Tl3Ca2PaSe6 (C2/m)
functional: HSE06
theoretical min. direct gap: 2.12 eV
theoretical band gap with SOC: 1.96 eV
theoretical minimum direct band gap with spin-orbit coupling: 2.02 eV

MgHgSe2 (R3m)
functional: HSE06
theoretical min. direct gap: 1.12 eV
theoretical band gap with SOC: 1.00 eV
theoretical minimum direct band gap with spin-orbit coupling: 1.00 eV